crystal & symmetry & system & theory & RMS displacement of Sb along one axis at 298 K (r2SCAN) [Å] \\
\hline
RuRhSb$_{2}$ & P2$_{1}$/c & element: Sb & r2SCAN, harmonic & 0.064 \\
NaBa$_{3}$SbO$_{6}$ & R-3c & element: Sb & r2SCAN, harmonic & 0.062 \\